CdInTeSe in P4/mmm, #123, +1.5% uniaxial strain along [110] by DFT-PBEsol → average Poisson strain -0.312 %
PbGeC2 in P-4m2, -1% uniaxial strain along [110] by DFT-PBEsol → average Poisson strain 0.305 %
hexagonal diamond silicon, -0.5% uniaxial strain along [1-100] by DFT-PBEsol → average Poisson strain 0.100 %
Ba₂HfTaO₆ in P4/mmm, #123, -2.4% uniaxial strain along [001] by DFT-PBE → average Poisson strain 0.496 %
Li₂CrF₆ in P4₂/mnm, #136, -0.5% uniaxial strain along [001] by DFT-PBEsol → average Poisson strain 0.113 %
GeSi₄ in R3m, #160, -0.75% uniaxial strain along [11-20] by DFT-PBEsol → average Poisson strain 0.158 %
SrBiFeMnO₆ in R3, #146, -4.5% uniaxial strain along [0001] by DFT-PBE → average Poisson strain 1.038 %
SrHfO₃ (strontium hafnate) in P4/mbm, #127, +0.75% uniaxial strain along [110] by DFT-r2SCAN → average Poisson strain -0.126 %
α-potassium bifluoride, -1.5% uniaxial strain along [110] by DFT-PBEsol → average Poisson strain 0.346 %
MgSnO3 in R3c, -2% uniaxial strain along [0001] by DFT-PBEsol → average Poisson strain 0.507 %
TiBiFe₂O₆ in R3, #146, -2.4% uniaxial strain along [0001] by DFT-PBEsol → average Poisson strain 0.694 %
Ge₃Sn in P4̄m2, #115, -2.4% uniaxial strain along [110] by DFT-PBE → average Poisson strain 0.731 %
LiNb₂AgO₆ in R32, #155, -1% uniaxial strain along [0001] by DFT-PBEsol → average Poisson strain 0.347 %
SrIn₂SbP in P6₃mc, #186, +0.5% uniaxial strain along [0001] by DFT-PBE → average Poisson strain -0.119 %
CdSnS₂ in R3m, #160, -0.75% uniaxial strain along [1-100] by PBE+D3(BJ) → average Poisson strain 0.281 %
Hf5GaSn3 in P63/mcm, -1% uniaxial strain along [1-100] by DFT-PBEsol → average Poisson strain 0.244 %